cubic ScCsP$_{2}$Se$_{6}$ (P2$_{1}$3, cubic) | an independent-particle absorption spectrum (r2SCAN+rVV10, shifted to HSE06's gap) | Δn(ω→0) in the IPA 0.000 | variation of the optical absorption onset with polarisation 0.00 eV | index of refraction n(λ → ∞) at the independent-particle level 2.45 | IPA optical dielectric constant 6.02 | calculated absorption onset relative to the band gap 0.47 eV
hexagonal Rb$_{2}$Te$_{2}$ (P$\bar{6}$2m, hexagonal) | r2SCAN+rVV10 with independent particles and HSE06's gap, at long wavelengths | Δn(ω→0) in the IPA 0.617 | index of refraction n(λ → ∞) at the independent-particle level 2.08